isolated Pt adatom at the B-type step (triangular microfacet) on Os(0001) by r2SCAN+rVV10 -> nearest-neighbor Os distance at the step foot 2.57 Å, QTAIM charge at the foot of the step -0.39 e, magnitude of the Hirshfeld spin moment at the step's foot 0.00 μB